DFT results

bond-breaking step HCHO* → HCO* + H* on oxygen-precovered ruthenium (0001), 11.8 O nm⁻², 1.02 nm² surface supercell
functional: optB88-vdW//rev-vdW-DF2
remark: the same calculation in rev-vdW-DF2 missed its lab check on clean surfaces' barriers; the barrier may be too high, as the path starts above the reactants' lowest state
transition-state energy relative to the adsorbed reactant: 0.71 eV
transition-state energy relative to the separately adsorbed products: 0.67 eV
TS energy shift, covered minus clean surface, gas-referenced: 1.40 eV

the reaction Ir(EtCp)(cod)* → Ir(EtCp)* + cod* on Ir(211) precovered with 7.7 O per nm², 1.82 nm² cell, cod: 1,5-cyclooctadiene
functional: r²SCAN+rVV10//rev-vdW-DF2
remark: the same calculation in rev-vdW-DF2 missed its lab check on clean surfaces' barriers
transition-state energy relative to the adsorbed reactant: 1.27 eV

Rh(CH3C(O)CHC(CH2)O)(acac)2(ads) → Rh(acac)2(ads) + CH3C(O)CHC(CH2)O(ads) on Rh(100), acac: acetylacetonate
functional: r²SCAN+rVV10//rev-vdW-DF2
remark: the same calculation in rev-vdW-DF2 missed its lab check; close to its periodic image, so may depend on the cell's size; the barrier may be too low, as DFT didn't follow the whole path
transition-state energy relative to the adsorbed reactant: 1.04 eV